Calculated properties

Q: What does hybrid DFT (HSE06) give for a regular Hf-O bond near the interface of HfO2/nitrided SiO2 on Si(001) (1.1 Å into the amorphous SiO2 from interface 2, the first interface of SiO2 with HfO2, total charge 0, reaction: Hf-O + HF → Hf-F + H-O) (remark: one path at one site in one model; a doubtful saddle; may include a change elsewhere in the stack; no saddle lies above both ends; not checked against measurements)?
A: The activation energy of the forward reaction is 1.78 eV and the energy of the transition state relative to the final state is 0.00 eV.

Q: What does RPBE give for a Ge3≡Ge• dangling bond near the Al₂O₃/Ge(001) interface (0.6 Å into the Ge from interface 2, the lower (001) face of Ge against Al2O3, total charge 0, reaction: among the atoms of Ge• + HCl, a step that breaks O-Al, Al-Cl, O-H and Al-Cl and forms Ge-Cl, Ge-H and Al-O) (remark: one path at one site in one model; a more direct path may be much lower; more than one step, with one saddle converged; not checked against measurements)?
A: The activation energy of the forward reaction is 2.73 eV and the energy of the transition state relative to the final state is 0.77 eV.

Q: What does HISS give for an oxygen vacancy close to the Si(001)–SiO₂ interface in structural model 2 (1.4 Å into the Si from interface 1, total charge 0, reaction: Si-Si + H2S → Si-SH + H-Si) (remark: one path at one site in one model; may include a change elsewhere in the stack; not checked against measurements)?
A: The activation energy of the forward reaction is 1.35 eV, the energy of the transition state relative to the final state is 1.96 eV and the reaction energy is -0.62 eV.

Q: What does hybrid DFT (HSE06) give for a regular Hf-O bond near the interface of an orthorhombic HfO₂(100) film on amorphous SiO₂ (0.6 Å into the orthorhombic HfO2 from interface 1, total charge 0, reaction: Hf-O + HF → Hf-F + H-O) (remark: one path at one site in one model; not checked against measurements)?
A: The activation energy of the forward reaction is 0.38 eV, the energy of the transition state relative to the final state is 0.53 eV and the reaction energy is -0.16 eV.

Task: estimate the DFT (r2SCAN) result for an O vacancy near the interface of orthorhombic Hf0.5Zr0.5O2(100) on amorphous SiO2 (1.8 Å into the orthorhombic Hf0.5Zr0.5O2 from interface 1, total charge +2, reaction: H in the O vacancy + H on a nearby anion → the vacancy + H2) (remark: one path at one site in one model; may include a change elsewhere in the stack; the reactants have a lower arrangement; not checked against measurements).
Answer: activation energy of the forward reaction 0.25 eV and reaction energy -2.96 eV

Task: estimate the hybrid DFT (HSE06) result for a regular O atom near the interface of SiO2 on Si0.5Ge0.5(001) strained to Si (0.5 Å into the amorphous SiO2 from interface 1, total charge +1, reaction: H in a bond of the channel → H on the interface's O) (remark: one path at one site in one model; the reactants have a lower arrangement; not checked against measurements).
Answer: activation energy of the forward reaction 1.45 eV and reaction energy 0.10 eV

Q: What does RPBE give for a regular Si-O bond near the interface of nitrided SiO2 on Si0.75Ge0.25(110) strained to Si (0.0 Å into the amorphous SiO2 from interface 1, total charge 0, reaction: among the atoms of Si-O + H2, a step that breaks H-H and forms Si-H and O-H) (remark: one path at one site in one model; a more direct path may be much lower; not checked against measurements)?
A: The activation energy of the forward reaction is 1.73 eV and the energy of the transition state relative to the final state is 0.50 eV.

Task: estimate the HISS result for a Ge3≡Ge• dangling bond near the GeO₂/Ge(001) interface (1.5 Å into the Ge from interface 2, total charge 0, reaction: Ge-H → H in one of that atom's back bonds) (remark: one path at one site in one model; not checked against measurements).
Answer: activation energy of the forward reaction 1.69 eV, energy of the transition state relative to the final state 0.34 eV and reaction energy 1.35 eV